Calculated properties

hcp Pb (space group P63/mmc), (0001) surface, 11.7 Å film | GGA-PBE | work function: 3.75 eV; vs experiment: Pb (Fm-3m): work function = 4.04 eV
RuCuGa4 (space group Pmmm) | LDA | lattice constant a: 3.146 Å | lattice constant b: 4.339 Å | lattice constant c: 6.562 Å
Si2GeO6 (space group C2) | SevenNet-0 (machine-learned potential) | volume: 13.7 Å³/atom
Ga3SbS4 (space group I4/mmm) | GGA-PBE | lowest optical phonon at the zone centre (negative if imaginary): 59.25 cm⁻¹
ordered GaSe0.75S0.25 (space group P3m1), neutral selenium on the sulfur site (SeS) (site 1 of 2), 48-atom cell | PBE+D3(BJ) (remark: doubtful) | calculated widest gap near the Fermi level: 0.922 eV
BaCa2NSb (space group P4/mmm) | GGA-PBE | bulk modulus: 48 GPa
half-Heusler PtSnTi (space group F-43m), scandium at the titanium position (ScTi), 1 in 8 | GGA-PBEsol (remark: doubtful) | net spin moment of the cell: 0.347 μB | largest spin moment on one atom: 0.039 μB
CuIn2LiTe4 (space group I-4), neutral vacant lithium site (VLi), under +2% of biaxial strain in the (001) plane, 32-atom cell, from the pure elements | PET-MAD-S 1.6 (machine-learned potential) | formation energy: 2.13 eV
corundum-type Ga2O3 | HSE06@PBE | calculated smallest direct gap: 4.607 eV; vs experiment: smallest direct gap = 5.32 eV (corundum)
Ag (space group Im-3m) | r²SCAN+D3(BJ) | elastic constant C11: 105.2 GPa | elastic constant C12: 114.0 GPa | elastic constant C44: 63.63 GPa
Al4C4TiV7 (space group Pm), niobium at the vanadium position (Nb_V) (site 7 of 7), 14.3% Nb | r²SCAN | density of states within about 0.4 eV of the Fermi level: 0.500 states/eV per atom
In2CO (space group R3m) | PBE+D4 | density of states within about 0.4 eV of the Fermi level: 0.191 states/eV per atom
ordered ZnTe0.25Se0.5S0.25 (space group P-42m), neutral selenium on the sulfur site (SeS), 32-atom cell, from the pure elements | GGA-PBE (remark: doubtful: it includes the strain energy of another functional's geometry) | formation energy: 0.31 eV
B20 NiSi | LDA | density of states within about 0.2 eV of the Fermi level: 0.330 states/eV per atom
Sn4C3Ge (space group R3m), (11-20) surface, 3.8 Å film | GGA-PBE | electron affinity: 4.19 eV
Cu4Zr3Pd (space group Im-3m) | GGA-PBE | density of states within about 0.4 eV of the Fermi level: 0.889 states/eV per atom
BiSbSe2Te (space group C2/m) | PBE+D3(BJ) | formation energy: -0.25 eV/atom
BiSbS3 (space group C2/m) | r²SCAN+D3(BJ) | calculated band gap: 1.26 eV
AgMgSb (space group I-4m2), tellurium at the antimony position (TeSb), under +1.2% of biaxial strain in the (001) plane, 1 in 8 | GGA-PBEsol | substitution energy: 0.13 eV
ordered In0.25Ga0.25Sc0.5N (space group P3m1), neutral scandium self-interstitial (Sc_i), 32-atom cell, from the pure elements | GGA-PBEsol (remark: doubtful: it includes the strain energy of another functional's geometry) | formation energy: 2.10 eV
C2GePb3 (space group P3m1) | GGA-PBE | volume: 23.6 Å³/atom
Ru5Ta2Ti3 (space group P2/m) | MACE-MPA-0 (machine-learned potential) | elastic Debye temperature: 325.4 K
AlAuGa (space group I-4m2), silver at the gold position (AgAu), under +4.5% of biaxial strain in the (001) plane, 25% Ag | GGA-PBEsol | lattice constant a: 4.450 Å | lattice constant c: 5.678 Å | mean distance from the doped site to its 8 nearest neighbours: 2.646 Å | change in volume per atom: 0.016 %
GeSi5 (space group P-1), neutral silicon self-interstitial (Si_i), 24-atom cell | GFN1-xTB (tight binding) | calculated gap between filled and empty levels: 0.000 eV